Ni growth on Ni(111) by thermal ALD with sequential exposures to NiCl2 and AlH3(N(CH3)3), doses: 10 Pa for 2 s then 100 Pa for 10 s, with 5 s purges by a mean-field microkinetic model on rev-vdW-DF2 (worse than guessing on published processes) (remark: this model missed its lab check; growth may be false or begin too cold, as the functionals may put it too far downhill; some by-products' volatility is assumed; unlimited, CVD-like growth from an endless supply of gas, off the film's composition, with solid C favoured; the co-reactant alone keeps depositing its own metal) -> net Ni growth per cycle (300 °C) 40 atoms/nm², net Ni growth per cycle (400 °C) 39 atoms/nm²
thermal ALD of NiSi on Ni/Si-terminated NiSi(010) (axes b < a < c) from NiCp(NO), then Si2Cl6, then H2, doses: 10 Pa for 2 s then 100 Pa for 10 s then 100 Pa for 10 s, with 5 s purges by a mean-field microkinetic model on r²SCAN+rVV10//rev-vdW-DF2 (worse than guessing on published processes) (remark: this model missed its lab check; growth from the precursor alone may be false; the model has no sink for the precursor's carbon, so any that stays limits growth; saturation is unsure, as dense layers rebuild the surface; no growth of NiSi, with solid Si3N4 favoured; that may be false, as this functional puts deposition too far uphill; not yet steady) -> net Ni growth per cycle (200 °C) 0.022 atoms/nm², net Si growth per cycle (200 °C) 0.010 atoms/nm²
thermal ALD of Ni2Si on the Ni-terminated (100) face of δ-Ni2Si (b axis shortest, c axis longest) with Ni(PF3)4 in the first half-cycle and SiH2I2 in the second, doses: 10 Pa for 2 s then 100 Pa for 10 s, with 5 s purges by a mean-field microkinetic model on r²SCAN+rVV10//rev-vdW-DF2 (worse than guessing on published processes) (remark: this model missed its lab check; growth from the precursor alone may be false; some by-products' volatility is assumed; saturation is unsure, as dense layers rebuild the surface; unlimited, CVD-like growth from an endless supply of gas, off the film's composition) -> net Ni growth per cycle (100 °C) 1.1 atoms/nm², net Si growth per cycle (100 °C) 2.1 atoms/nm²